DFT results

TaNb2Cr2Mo (space group Cmmm), -1.2% biaxial strain in the (010) plane
functional: DFT-PBEsol
remark: without LO-TO splitting
maximum zone-center phonon frequency (no LO-TO splitting): 272 1/cm